SrAu2Sb2(11-2) slab [No. 11] / r2SCAN+rVV10 / surface energy σ: 0.60 J/m^2
Mg3MoO6 [No. 148] / HSE06 / ΔH_f: -2.43 eV/atom
orthorhombic perovskite zinc metagermanate / r2SCAN+rVV10 / ΔH_f: -1.75 eV/atom
SrSnGeO5 [No. 15] / derived from HSE06, and from the Bethe-Salpeter equation (on r2SCAN's bands, from G0W0's gap), with any spin-orbit correction / lowest bright exciton energy (incl. any SOC shift): 5.19 eV
Sc2CO [No. 166] / r²SCAN / width of the photon-energy range with indefinite permittivity: 0.00 eV / chroma in the L*a*b* color space: 3 / L*: 65 / a*: -3 / color coordinate b*: 1 / fraction of incident solar radiation absorbed by a flat surface: 66 %
CsErZnTe3(011) slab [No. 63] / r2SCAN+rVV10 / surface energy σ: 0.41 J/m^2
La3Al2(112) slab [No. 44] / r²SCAN / surface energy σ: 0.86 J/m^2
TaVB4(10-12) slab [No. 191] / r²SCAN / work function φ: 4.55 eV